Simulation summary

| formula | symmetry | case | functional | result |
|---|---|---|---|---|
| InGa2TiP4 | P-42m | - | DFT-PBEsol | formation energy -0.29 eV/atom |
| MoAgCl6 | R-3 | -1% uniaxial strain along [1-100] | PBEsol+DMFT | long-time d-shell moment in the paramagnet (maximum over sites) 0.930 μ_B; largest unscreened (instantaneous) d-shell local moment 1.877 μ_B; mass enhancement m*/m 1.636 |
| full-Heusler FeCo2Ga | - | at 6 GPa | DFT-r2SCAN | Debye temperature derived from elastic moduli 533.3 K |
| Co4Cu3Pd | P-6m2 | - | DFT-PBEsol | magnetic moment per atom 0.88 μB/atom |